Formula & Case & Functional & Remark & Result \\
\hline
anatase titanium dioxide & Cu atom occupying a Ti lattice site, charge 0, spin 3/2, about C2v symmetry, nucleus: Ti with 6 O at 1.88 to 1.98 Å, 3.75 Å from the atom with the most spin, mean of 2 alike & HSE06 & not checked against measurements; a lower, rearranged state exists & e²qQ/h of ⁴⁷Ti -7.57 MHz; ηQ 0.41 \\
isolated Na atom on substrate-free 1H-NbS2 single layer with a through-thickness S divacancy, one S atom missing from each face at the same lateral site & at the saddle point for penetration through the sheet & rev-vdW-DF2 & - & energy penalty for distorting the sheet 2.25 eV \\